Simulation summary

rev-vdW-DF2 predicts that the dissociation of adsorbed SiBrCl2 into adsorbed SiBrCl and Cl on Si/Ti-terminated C54 TiSi2(131) (a < b < c setting) has a Cl-Si separation at the saddle point for the dissociating bond of 2.74 Å, a ν_imag of the transition state (magnitude, slab frozen) of 108 cm-1, a total net Bader charge of the adsorbed species in the TS geometry of -0.90 e and a change in forward activation energy on including zero-point energy of -0.01 eV.
rev-vdW-DF2 gives the dissociation of adsorbed SiCl4 into adsorbed SiCl3 and Cl on O-covered, Si-terminated tetragonal MoSi2(112) (12.1 O nm⁻²) (A = 1.24 nm²) (remark: the layer has a lower arrangement that the search missed; the surface itself rearranges; may include a further rebuilding of the surface) a Cl-Si separation at the saddle point for the dissociating bond of 2.97 Å, a ν_imag of the transition state (magnitude, slab frozen) of 31 cm-1, a total net Bader charge of the adsorbed species in the TS geometry of -0.51 e and a change in forward activation energy on including zero-point energy of -0.04 eV.